DFT results

## YSiO [R-3m], neutral Si vacancy, 24-atom cell
DFT-PBEsol results
remark: doubtful
total spin moment per cell: 0.179 μB
largest atomic spin magnetic moment: 0.013 μB

## Hf2ZrS4Se2, neutral vacancy on the Se sublattice (V_Se) (next to 1 Hf and 2 Zr) in a sheet, 27-atom cell
HSE12 results
remark: doubtful
total spin moment per cell: 2 μB